Computed values

the reaction CH3OH* → CH3O* + H* on Mo(110) precovered with 1.7 PhEt per nm², 1.75 nm² cell, PhEt: ethylbenzene | RPBE//rev-vdW-DF2 (remark: not checked against measurements; the search may have missed a lower arrangement of the layer) | reaction energy (each species adsorbed separately) -1.35 eV
cleavage of adsorbed SiH₃OCH(CH₂N(CH₃)₂)(CH₃) into surface-bound 1-dimethylamino-2-propoxide and SiH₃ on the silicon-terminated (111) face of NiSi₂, dmap: 1-dimethylamino-2-propoxide | optB88-vdW//rev-vdW-DF2 (remark: not checked against measurements) | reaction energy (each species adsorbed separately) -0.91 eV
a-SiO₂ with a surface OH coverage of 4.1 per nm², reaction O-H* + Hf(NMe2)4 → O-Hf(NMe2)3* + HNMe2 (Hf(NMe2)4 = tetrakis(dimethylamido)hafnium) at a full inhibitor layer of trimethoxy(phenyl)silane (bound by SiPh(OMe)3 + H* → SiC8H11O2* + CH4O; 2.1 per nm²), 1.45 nm² cell | r²SCAN+rVV10 (remark: not checked against measurements; one patch of a glass that a learned potential made; the slab has a lower form) | reaction energy (from the separated reactants to the adsorbed products) -1.44 eV | reaction energy (from the separated reactants to the separated products) -1.29 eV
Cl-terminated Si₀.₅Ge₀.₅(100)-(2×1) surface with one Cl per dimer atom, etch step (*Ge)(*Si)SiCl2 + HCl(g) → (*Si)SiCl3 + *GeH (HCl breaking the Si-Ge back bond; once the site has reacted with 1 HCl), 1.22 nm² cell | rev-vdW-DF2//r²SCAN+rVV10 (remark: not checked against measurements; includes the strain of a crowded layer; one random arrangement of the alloy; other bonds change too) | reaction energy (from the separated reactants to the product) 0.61 eV
surface step BHOC(CF₃)(CHC(CF₃)(O))* → BOC(CF₃)(CHC(CF₃)(O))* + H* on the Ir(211) surface | optB88-vdW//rev-vdW-DF2 (remark: not checked against measurements) | reaction energy (each species adsorbed separately) -1.00 eV
reaction CH₃CH₂CH₂CH* → CH₃CH₂CH₂C* + H* on Ru/Si-terminated CsCl-type RuSi(110) | rev-vdW-DF2 (remark: not checked against measurements) | reaction energy (each species adsorbed separately) -0.12 eV
bare Ru(0001), reaction PhSH → SPh* + H* (by S-H scission; PhSH = benzenethiol), 1.01 nm² cell | RPBE//r²SCAN+rVV10 (remark: not checked against measurements) | reaction energy (from the separated reactants to the adsorbed products, with the surface annealed) -2.26 eV
Ta–ligand bond breaking in Ta(N(CH₃)₂)4* to form Ta(N(CH₃)₂)3* and N(CH₃)₂* on the Al-terminated Al₃Ta(110) slab | rev-vdW-DF2 (remark: this method puts whole depositions too far uphill) | reaction energy (each species adsorbed separately) -1.02 eV
amorphous HfO2 with 6.7 OH per nm², reaction O-H* + Hf(NMe2)4 → O-Hf(NMe2)3* + HNMe2 (Hf(NMe2)4 = tetrakis(dimethylamido)hafnium) at a full inhibitor layer of (dimethylamino)trimethylsilane (bound by SiMe3(NMe2) + H* → SiC3H9* + C2H7N; 2.5 per nm²), 1.19 nm² cell | r²SCAN+rVV10 (remark: not checked against measurements; a surface atom is drawn up, over an unknown barrier; one patch of a glass that a learned potential made) | reaction energy (from the separated reactants to the adsorbed products) -0.46 eV | reaction energy (from the separated reactants to the separated products) -0.04 eV
otherwise H-covered Si(001) with a (2×1) reconstruction, reaction Ge2H6(g) → GeH3* + GeH3* (dissociative adsorption; GeH3 goes to the Si atom and GeH3 to the Sb atom) at the two atoms of one dimer (bare Si and bare Sb), 2.36 nm² cell | HSE06-D3(BJ)//r²SCAN+rVV10 (remark: not checked against measurements; other bonds change too; the surface rearranged as it relaxed) | reaction energy (from the separated reactants to the product) -0.62 eV
the reaction AlH(CH2CHCH2)* → Al(CH2CHCH2)* + H* on Al/Ni-terminated NiAl(110) | r²SCAN+rVV10//rev-vdW-DF2 (remark: this method puts whole depositions too far uphill) | reaction energy (each species adsorbed separately) -0.16 eV
bare C54-phase TiSi₂(001), reaction MoO2Br2 → MoO2* + Br* + Br* (in which further bonds part too), 1.57 nm² cell | rev-vdW-DF2//r²SCAN+rVV10 (remark: not checked against measurements; other bonds change too; the slab has a lower form) | reaction energy (from the separated reactants to the adsorbed products) -6.00 eV
reaction Co(iPr-dad)* → Co* + iPr-dad* on Co/Si-terminated CoSi(100), iPr-dad: 1,4-diisopropyl-1,4-diazabutadiene | RPBE//rev-vdW-DF2 (remark: this method puts whole depositions too far uphill) | reaction energy (each species adsorbed separately) 0.81 eV
the reaction Ti(CH3CH(CH3)O)2(NH3)* → Ti(CH3CH(CH3)OH)(CH3CH(CH3)O)(NH2)* on N/Ti-terminated TiN(100) | optB88-vdW//rev-vdW-DF2 (remark: this method puts whole depositions too far uphill) | reaction energy (each species adsorbed separately) 0.80 eV
a-Si₃N₄ surface bearing 4.3 NH₂ groups and 4.3 NH groups per nm², reaction ethanedithiol → C2H5S2* + H* (by S-H scission, opening one of the surface's Si-N bonds; ethanedithiol = 1,2-ethanedithiol), 1.16 nm² cell | ωB97M-V//r²SCAN+rVV10 (remark: not checked against measurements; its edge-sharing tetrahedra may be unusually reactive; one patch of a glass that a learned potential made; the slab has a lower form) | reaction energy (from the separated reactants to the adsorbed products) -0.65 eV
CH₂CO* → CH₂C* + O* on W(110) | optB88-vdW//rev-vdW-DF2 (remark: not checked against measurements) | reaction energy (each species adsorbed separately) -1.60 eV
splitting of surface-bound OH into adsorbed hydrogen and oxygen atoms on Al/Co-terminated CoAl(110) | RPBE//rev-vdW-DF2 (remark: not checked against measurements) | reaction energy (each species adsorbed separately) -0.61 eV
the reaction CHCHCHCHC* → CHCCHCHC* + H* on Al-terminated γ-TiAl(110) | rev-vdW-DF2 (remark: not checked against measurements) | reaction energy (each species adsorbed separately) -0.21 eV
the reaction Mo(C6H6)* → Mo(cyclo[CCHCHCHCHCH])* + H* on Si-terminated tetragonal MoSi2(112) | r²SCAN+rVV10//rev-vdW-DF2 (remark: this method puts whole depositions too far uphill) | reaction energy (each species adsorbed separately) -0.24 eV
surface reaction SiH₂N(C(CH₃)(NCH₃))(CH₃)(ads) → Me-amd(ads) + SiH₂(ads) on RhSi(011) (MnP structure, Si termination, b < a < c), Me-amd: N,N'-dimethylacetamidinate | r²SCAN+rVV10//rev-vdW-DF2 (remark: not checked against measurements) | reaction energy (each species adsorbed separately) 0.25 eV
Si(110):H with one Si–H bond per top-layer atom, reaction BuSH → SBu* + H* (by S-H scission, opening one of the surface's Si-Si bonds; BuSH = butanethiol), 1.25 nm² cell | HSE06-D3(BJ)//r²SCAN+rVV10 (remark: not checked against measurements) | reaction energy (from the separated reactants to the adsorbed products) -0.27 eV
formation of MoCl₄* and N* from MoNCl₄* on the Mo/N-terminated β-Mo₂N(001) slab | optB88-vdW//rev-vdW-DF2 (remark: this method puts whole depositions too far uphill) | reaction energy (each species adsorbed separately) -0.96 eV